{"formula": "ScB3N4", "sg": "No. 25", "xc": "LDA", "remark": "doubtful: it includes the strain energy of another functional's geometry", "ΔHf [eV per atom]": -0.72}
{"formula": "shandite (Pb2Ni3S2)", "xc": "SevenNet-l3i5 (machine-learned potential)", "ΔHf [eV per atom]": -0.34}
{"formula": "HgMnPI", "sg": "No. 156", "xc": "GGA-PBEsol", "remark": "doubtful: it includes the strain energy of another functional's geometry", "ΔHf [eV per atom]": -0.01}
{"formula": "PbGeO4", "sg": "No. 65", "xc": "GGA-PBE", "ΔHf [eV per atom]": -1.05}
{"formula": "TiZr2HfO8", "sg": "No. 121", "xc": "GGA-PBE", "ΔHf [eV per atom]": -3.35}
{"formula": "Rh3Ru5", "sg": "No. 229", "xc": "SevenNet-l3i5 (machine-learned potential)", "ΔHf [eV per atom]": 0.21}
{"formula": "TaSiC2", "sg": "No. 156", "xc": "GGA-PBE", "remark": "doubtful: it includes the strain energy of another functional's geometry", "ΔHf [eV per atom]": 0.02}
{"formula": "Ni2P", "sg": "No. 189", "xc": "r²SCAN", "remark": "doubtful: it includes the strain energy of another functional's geometry", "ΔHf [eV per atom]": -0.47, "measured": "formation enthalpy = -44 kcal/mol, or -0.636 eV/atom (298 K)"}
{"formula": "Pt3TaS6Se2", "sg": "No. 10", "xc": "PBE+D3(BJ)", "ΔHf [eV per atom]": -0.54}
{"formula": "LaBi5Al2O12", "sg": "Cm", "xc": "SevenNet-0 (machine-learned potential)", "ΔHf [eV per atom]": -1.96}
{"formula": "Mo2Nb", "sg": "No. 139", "xc": "SevenNet-0 (machine-learned potential)", "ΔHf [eV per atom]": -0.15}
{"formula": "Y2PN", "sg": "No. 123", "xc": "optB88-vdW", "ΔHf [eV per atom]": -1.67}
{"formula": "SnGe7", "sg": "Cm", "xc": "GGA-PBE", "remark": "doubtful: it includes the strain energy of another functional's geometry", "ΔHf [eV per atom]": 0.06}
{"formula": "InGaAl2N4", "sg": "Pm", "xc": "PET-OMat-S (machine-learned potential)", "ΔHf [eV per atom]": -0.80}
{"formula": "beta-Ge3N4", "case": "P63/m symmetry prior to optimization", "xc": "revTPSS", "remark": "doubtful: it includes the strain energy of another functional's geometry", "ΔHf [eV per atom]": 0.00, "measured": "Ge3N4 (phase not stated): formation enthalpy = -15.1 kcal/mol (298 K)"}
{"formula": "Al8Fe4Y", "sg": "No. 139", "xc": "GGA-PBE", "ΔHf [eV per atom]": -0.43}
{"formula": "SnSe2", "case": "ultrathin sheet", "xc": "LDA", "ΔHf [eV per atom]": -0.28}
{"formula": "Zn2Mg2Se3Te", "sg": "No. 8", "xc": "PBEsol+D3(BJ)", "remark": "doubtful: it includes the strain energy of another functional's geometry", "ΔHf [eV per atom]": -0.75}
{"formula": "Zn2SSe", "sg": "Ima2", "xc": "PET-MAD-S 1.6 (machine-learned potential)", "ΔHf [eV per atom]": -0.94}
{"formula": "AgCs2AsCl6", "sg": "No. 123", "xc": "PET-MAD-S 1.6 (machine-learned potential)", "ΔHf [eV per atom]": -1.39}
{"formula": "BaSr2Zr3O9", "sg": "P-3m1", "xc": "LDA", "remark": "doubtful: it includes the strain energy of another functional's geometry", "ΔHf [eV per atom]": -3.62}
{"formula": "SnTiPb2O6", "sg": "No. 99", "xc": "LDA", "remark": "doubtful: it includes the strain energy of another functional's geometry", "ΔHf [eV per atom]": -2.05}
{"formula": "WZrNbN3", "sg": "No. 107", "xc": "MACE-MPA-0 (machine-learned potential)", "ΔHf [eV per atom]": -0.95}
{"formula": "Os4RbCsO12", "sg": "No. 119", "xc": "r²SCAN", "remark": "doubtful: it includes the strain energy of another functional's geometry", "ΔHf [eV per atom]": -1.34}
{"formula": "Ga3Au", "sg": "No. 38", "xc": "GGA-PBE", "ΔHf [eV per atom]": -0.06}
{"formula": "PbZn2GeO6", "sg": "No. 146", "xc": "r²SCAN", "remark": "doubtful: it includes the strain energy of another functional's geometry", "ΔHf [eV per atom]": -1.50}
{"formula": "TiNbC2", "sg": "P4/mmm", "xc": "LDA", "ΔHf [eV per atom]": -0.86}
{"formula": "Al4AgRhRu2", "sg": "No. 166", "xc": "GGA-PBE", "ΔHf [eV per atom]": -0.62}
{"formula": "Al10W3NbTi2", "sg": "No. 99", "xc": "GGA-PBE", "remark": "doubtful: it includes the strain energy of another functional's geometry", "ΔHf [eV per atom]": -0.20}
{"formula": "ZrTiSe4", "sg": "P-4m2", "xc": "GGA-PBE", "remark": "doubtful: it includes the strain energy of another functional's geometry", "ΔHf [eV per atom]": -0.91}
{"formula": "Y2ZnP2Br2", "sg": "R3m", "xc": "TPSS", "remark": "doubtful: it includes the strain energy of another functional's geometry", "ΔHf [eV per atom]": -1.18}
{"formula": "SrRuNO2", "sg": "P4/mmm", "xc": "GGA-PBEsol", "remark": "doubtful: it includes the strain energy of another functional's geometry", "ΔHf [eV per atom]": -1.27}